First-principles data

Hg2SSe [Amm2] by rVV10 => volume 25.1 Å³ per atom